DFT results

compound; symmetry; theory; avg. distance from I to its 2 NNs [Å]
Bi2Sn2Cs2I3Br9; #1; DFT (PBEsol); 3.122